DFT results

Compound, Symmetry, System, Method, Lowest ω_opt(Γ) (< 0 if imaginary) [1/cm]
naquite (FeSi), -, at 6 GPa, MACE-MPA-0 (machine-learned potential), 190.4
W2Mo, "P-3m1, No. 164", -0.75% biaxial strain in the (0001) plane, PET-MAD-S 1.6 (machine-learned potential), 162.2
PbZrO3, "P4mm, No. 99", -, PET-MAD-S 1.6 (machine-learned potential), -61.49
LiCdPtSn, "F-43m, No. 216", -, PBEsol, 112.3
Cu2AuAl, "F-43m, No. 216", -, PBEsol, 121.3
GaAl5N6, "P31m, No. 157", -, SevenNet-l3i5 (machine-learned potential), 200.6
NiPtAl6, "P-6m2, No. 187", -, PET-OMat-S (machine-learned potential), -185.9
AsScSeTe2, "R3m, No. 160", -, PBE+D3(BJ), 49.63